1. ZnIrFe<sub>2</sub> (P4/mmm, no. 123): r2SCAN logarithmic volume derivative of the magnetic moment 0.50, inverse volume compressibility 194 GPa
2. Ni<sub>9</sub>Mn<sub>2</sub>Hf (P4/mmm, no. 123): r2SCAN logarithmic volume derivative of the magnetic moment 0.85, inverse volume compressibility 186 GPa
3. AgPt<sub>4</sub>Ni (P4/mmm, no. 123): r2SCAN logarithmic volume derivative of the magnetic moment 0.37, inverse volume compressibility 217 GPa
4. GaFe<sub>6</sub>Ge (P-6m2, no. 187): r2SCAN logarithmic volume derivative of the magnetic moment 0.84, inverse volume compressibility 140 GPa